DFT results

When an isolated neutral N–Cr atom pair (lowest state found, referenced to the free atoms) is calculated with scalar-relativistic LDA (remark: not checked against measurements), the interaction energy (0.1 Å apart) is 12027.2 eV, the interaction energy (0.125 Å apart) is 8395.4 eV, the interaction energy (0.15 Å apart) is 6132.9 eV, the interaction energy (0.2 Å apart) is 3532.1 eV, the interaction energy (0.25 Å apart) is 2184.0 eV and the interaction energy (0.3 Å apart) is 1435.1 eV.

When an isolated neutral Kr–Bi atom pair (lowest state found, referenced to the free atoms) is calculated with scalar-relativistic LDA (remark: not checked against measurements), the interaction energy (0.8 Å apart) is 694.7 eV, the interaction energy (0.9 Å apart) is 432.2 eV and the interaction energy (1 Å apart) is 276.2 eV.

When an isolated neutral Ru–Ir atom pair (lowest state found, referenced to the free atoms) is calculated with scalar-relativistic MP2 (remark: not checked against measurements), the interaction energy (0.4 Å apart) is 7681.4 eV and the interaction energy (1 Å apart) is 241.2 eV.

When an isolated neutral C–N atom pair (lowest state found, referenced to the free atoms) is calculated with scalar-relativistic CCSD(T) (remark: not checked against measurements), the interaction energy (0.25 Å apart) is 661.5 eV, the interaction energy (0.3 Å apart) is 445.0 eV, the interaction energy (0.35 Å apart) is 315.5 eV, the interaction energy (0.4 Å apart) is 233.3 eV, the interaction energy (0.45 Å apart) is 176.3 eV and the interaction energy (0.5 Å apart) is 131.0 eV.

When an isolated pair of neutral Mg and La atoms (lowest electronic state found, relative to the separate atoms) is calculated with scalar-relativistic ωB97M-V (remark: not checked against measurements), the interaction energy (2 Å apart) is 4.716 eV, the interaction energy (2.2 Å apart) is 2.491 eV, the interaction energy (2.4 Å apart) is 1.198 eV, the interaction energy (2.6 Å apart) is 0.479 eV and the interaction energy (2.8 Å apart) is 0.099 eV.

We ran scalar-relativistic PBE0 on an isolated neutral Li–Ga atom pair (lowest state found, referenced to the free atoms) (remark: not checked against measurements) and found that its interaction energy (0.07 Å apart) is 11313.6 eV, its interaction energy (0.1 Å apart) is 6624.9 eV, its interaction energy (0.125 Å apart) is 4620.7 eV, its interaction energy (0.15 Å apart) is 3365.8 eV, its interaction energy (0.2 Å apart) is 1924.1 eV and its interaction energy (0.25 Å apart) is 1181.0 eV.

We ran scalar-relativistic Hartree-Fock on an isolated neutral Cl–K atom pair (lowest state found, referenced to the free atoms) (remark: not checked against measurements) and found that its interaction energy (0.15 Å apart) is 11272.1 eV, its interaction energy (0.2 Å apart) is 6475.0 eV, its interaction energy (0.25 Å apart) is 4132.2 eV, its interaction energy (0.3 Å apart) is 2853.4 eV, its interaction energy (0.35 Å apart) is 1968.5 eV and its interaction energy (0.4 Å apart) is 1397.4 eV.

When an isolated pair of neutral Co and In atoms (lowest electronic state found, relative to the separate atoms) is calculated with scalar-relativistic MP2 (remark: not checked against measurements), the interaction energy (2.2 Å apart) is -0.958 eV.

We ran scalar-relativistic CCSD(T) on an isolated neutral B–V atom pair (lowest state found, referenced to the free atoms) (remark: not checked against measurements) and found that its interaction energy (0.1 Å apart) is 8468.8 eV, its interaction energy (0.125 Å apart) is 5948.3 eV, its interaction energy (0.15 Å apart) is 4389.0 eV, its interaction energy (0.2 Å apart) is 2589.9 eV, its interaction energy (0.25 Å apart) is 1623.4 eV and its interaction energy (0.3 Å apart) is 1067.2 eV.

We ran scalar-relativistic MP2 on an isolated neutral Mg–Co atom pair (lowest state found, referenced to the free atoms) (remark: not checked against measurements; less sure, as one determinant describes the pair poorly) and found that its interaction energy (1.1 Å apart) is 32.77 eV.

When an isolated neutral Si–Cl atom pair (lowest state found, referenced to the free atoms) is calculated with scalar-relativistic r2SCAN (remark: not checked against measurements), the interaction energy (0.9 Å apart) is 101.7 eV, the interaction energy (1 Å apart) is 68.57 eV, the interaction energy (1.1 Å apart) is 44.34 eV, the interaction energy (1.2 Å apart) is 27.05 eV, the interaction energy (1.3 Å apart) is 15.29 eV and the interaction energy (1.4 Å apart) is 7.541 eV.

We ran scalar-relativistic CCSD(T) on an isolated pair of neutral Ca and Mn atoms (lowest electronic state found, relative to the separate atoms) (remark: not checked against measurements) and found that its interaction energy (0.6 Å apart) is 536.6 eV, its interaction energy (0.7 Å apart) is 292.3 eV, its interaction energy (0.8 Å apart) is 170.1 eV, its interaction energy (0.9 Å apart) is 106.2 eV, its interaction energy (1 Å apart) is 67.85 eV and its interaction energy (1.1 Å apart) is 43.97 eV.

We ran scalar-relativistic MP2 on an isolated pair of neutral S and In atoms (lowest electronic state found, relative to the separate atoms) (remark: not checked against measurements; the basis may hold a barely bound electron too tightly) and found that its interaction energy (0.45 Å apart) is 1938.5 eV.

We ran scalar-relativistic CCSD(T) on an isolated pair of neutral Be and Re atoms (lowest electronic state found, relative to the separate atoms) (remark: not checked against measurements) and found that its interaction energy (0.15 Å apart) is 8809.8 eV, its interaction energy (0.2 Å apart) is 4851.5 eV, its interaction energy (0.25 Å apart) is 2948.7 eV, its interaction energy (0.3 Å apart) is 1927.1 eV, its interaction energy (0.35 Å apart) is 1314.3 eV and its interaction energy (0.4 Å apart) is 918.9 eV.

We ran scalar-relativistic r2SCAN on an isolated pair of neutral Ca and Cs atoms (lowest electronic state found, relative to the separate atoms) (remark: not checked against measurements) and found that its interaction energy (0.25 Å apart) is 11139.8 eV, its interaction energy (0.3 Å apart) is 7194.8 eV, its interaction energy (0.35 Å apart) is 4862.4 eV, its interaction energy (0.4 Å apart) is 3427.7 eV, its interaction energy (0.45 Å apart) is 2500.7 eV and its interaction energy (0.5 Å apart) is 1865.7 eV.

When an isolated pair of neutral K and Te atoms (lowest electronic state found, relative to the separate atoms) is calculated with scalar-relativistic Hartree-Fock (remark: not checked against measurements), the interaction energy (0.6 Å apart) is 1027.3 eV, the interaction energy (0.7 Å apart) is 615.0 eV, the interaction energy (0.8 Å apart) is 391.5 eV, the interaction energy (0.9 Å apart) is 262.7 eV, the interaction energy (1 Å apart) is 181.4 eV and the interaction energy (1.1 Å apart) is 127.1 eV.

We ran scalar-relativistic CCSD(T) on an isolated neutral K–Re atom pair (lowest state found, referenced to the free atoms) (remark: not checked against measurements) and found that its interaction energy (0.45 Å apart) is 2645.2 eV, its interaction energy (0.5 Å apart) is 1899.8 eV, its interaction energy (0.6 Å apart) is 1051.0 eV, its interaction energy (0.7 Å apart) is 617.9 eV, its interaction energy (0.8 Å apart) is 371.5 eV and its interaction energy (0.9 Å apart) is 228.5 eV.

We ran scalar-relativistic LDA on an isolated neutral Cs–Os atom pair (lowest state found, referenced to the free atoms) (remark: not checked against measurements) and found that its interaction energy (0.4 Å apart) is 8772.2 eV, its interaction energy (0.45 Å apart) is 6091.1 eV, its interaction energy (0.5 Å apart) is 4382.6 eV, its interaction energy (0.6 Å apart) is 2428.7 eV, its interaction energy (0.7 Å apart) is 1398.0 eV and its interaction energy (0.8 Å apart) is 830.7 eV.

We ran scalar-relativistic CCSD(T) on an isolated neutral Cr–Zn atom pair (lowest state found, referenced to the free atoms) (remark: not checked against measurements; less sure, as one determinant describes the pair poorly) and found that its interaction energy (1.2 Å apart) is 38.21 eV.

When an isolated neutral O–Cs atom pair (lowest state found, referenced to the free atoms) is calculated with scalar-relativistic LDA (remark: not checked against measurements), the interaction energy (1.1 Å apart) is 39.20 eV, the interaction energy (1.2 Å apart) is 21.68 eV, the interaction energy (1.3 Å apart) is 11.17 eV, the interaction energy (1.4 Å apart) is 4.909 eV, the interaction energy (1.5 Å apart) is 1.187 eV and the interaction energy (1.6 Å apart) is -1.038 eV.

When an isolated neutral Sr–Ta atom pair (lowest state found, referenced to the free atoms) is calculated with scalar-relativistic LDA (remark: not checked against measurements), the interaction energy (0.35 Å apart) is 9375.7 eV, the interaction energy (0.4 Å apart) is 6422.5 eV, the interaction energy (0.45 Å apart) is 4527.2 eV, the interaction energy (0.5 Å apart) is 3225.0 eV, the interaction energy (0.6 Å apart) is 1684.6 eV and the interaction energy (0.7 Å apart) is 951.7 eV.

When an isolated neutral Sb–La atom pair (lowest state found, referenced to the free atoms) is calculated with scalar-relativistic LDA (remark: not checked against measurements), the interaction energy (2.4 Å apart) is -3.311 eV and the interaction energy (2.6 Å apart) is -4.084 eV.

We ran scalar-relativistic PBE0 on an isolated pair of neutral P and Pt atoms (lowest electronic state found, relative to the separate atoms) (remark: not checked against measurements) and found that its interaction energy (0.6 Å apart) is 913.6 eV, its interaction energy (0.7 Å apart) is 540.8 eV, its interaction energy (0.8 Å apart) is 330.7 eV and its interaction energy (0.9 Å apart) is 202.9 eV.

When an isolated pair of neutral Fe and Tc atoms (lowest electronic state found, relative to the separate atoms) is calculated with scalar-relativistic ωB97M-V (remark: not checked against measurements), the interaction energy (0.6 Å apart) is 988.7 eV, the interaction energy (0.7 Å apart) is 531.0 eV, the interaction energy (0.8 Å apart) is 294.6 eV, the interaction energy (0.9 Å apart) is 169.4 eV, the interaction energy (1 Å apart) is 99.16 eV and the interaction energy (1.1 Å apart) is 57.96 eV.

When an isolated neutral O–Kr atom pair (lowest state found, referenced to the free atoms) is calculated with scalar-relativistic r2SCAN (remark: not checked against measurements), the interaction energy (1.6 Å apart) is 1.794 eV, the interaction energy (1.8 Å apart) is 1.205 eV, the interaction energy (2 Å apart) is 1.010 eV, the interaction energy (2.2 Å apart) is 0.421 eV, the interaction energy (2.4 Å apart) is 0.150 eV and the interaction energy (2.6 Å apart) is 0.034 eV.

When an isolated neutral Xe–Tl atom pair (lowest state found, referenced to the free atoms) is calculated with scalar-relativistic Hartree-Fock (remark: not checked against measurements; lacks spin-orbit coupling, which matters here), the interaction energy (2 Å apart) is 11.01 eV, the interaction energy (2.2 Å apart) is 6.108 eV, the interaction energy (2.4 Å apart) is 3.450 eV, the interaction energy (2.6 Å apart) is 1.968 eV, the interaction energy (2.8 Å apart) is 1.126 eV and the interaction energy (3 Å apart) is 0.644 eV.

We ran scalar-relativistic Hartree-Fock on an isolated neutral Se–Sr atom pair (lowest state found, referenced to the free atoms) (remark: not checked against measurements) and found that its interaction energy (1.3 Å apart) is 55.84 eV, its interaction energy (1.4 Å apart) is 38.90 eV, its interaction energy (1.5 Å apart) is 27.13 eV, its interaction energy (1.6 Å apart) is 18.98 eV, its interaction energy (1.8 Å apart) is 8.938 eV and its interaction energy (2 Å apart) is 3.210 eV.

We ran scalar-relativistic MP2 on an isolated neutral Sc–Cs atom pair (lowest state found, referenced to the free atoms) (remark: not checked against measurements) and found that its interaction energy (0.9 Å apart) is 280.1 eV, its interaction energy (1 Å apart) is 192.3 eV, its interaction energy (1.1 Å apart) is 130.9 eV, its interaction energy (1.2 Å apart) is 90.09 eV, its interaction energy (1.3 Å apart) is 63.92 eV and its interaction energy (1.4 Å apart) is 45.59 eV.

We ran scalar-relativistic MP2 on an isolated neutral O–Ru atom pair (lowest state found, referenced to the free atoms) (remark: not checked against measurements) and found that its interaction energy (0.3 Å apart) is 2739.9 eV, its interaction energy (0.35 Å apart) is 1859.9 eV, its interaction energy (0.4 Å apart) is 1312.8 eV, its interaction energy (0.45 Å apart) is 956.1 eV, its interaction energy (0.5 Å apart) is 708.4 eV and its interaction energy (0.6 Å apart) is 385.8 eV.

We ran scalar-relativistic LDA on an isolated neutral Ba–Hg atom pair (lowest state found, referenced to the free atoms) (remark: not checked against measurements) and found that its interaction energy (0.9 Å apart) is 575.2 eV, its interaction energy (1 Å apart) is 361.8 eV, its interaction energy (1.1 Å apart) is 230.7 eV, its interaction energy (1.2 Å apart) is 149.9 eV, its interaction energy (1.3 Å apart) is 99.12 eV and its interaction energy (1.4 Å apart) is 66.56 eV.

When an isolated neutral Mg–As atom pair (lowest state found, referenced to the free atoms) is calculated with scalar-relativistic CCSD(T) (remark: not checked against measurements; less sure, as one determinant describes the pair poorly), the interaction energy (0.2 Å apart) is 7592.4 eV and the interaction energy (2.2 Å apart) is 0.140 eV.

We ran scalar-relativistic MP2 on an isolated neutral Zr–Ag atom pair (lowest state found, referenced to the free atoms) (remark: not checked against measurements) and found that its interaction energy (0.4 Å apart) is 5304.8 eV, its interaction energy (0.45 Å apart) is 3741.0 eV, its interaction energy (0.5 Å apart) is 2726.6 eV, its interaction energy (0.6 Å apart) is 1559.8 eV, its interaction energy (0.7 Å apart) is 931.4 eV and its interaction energy (0.8 Å apart) is 551.8 eV.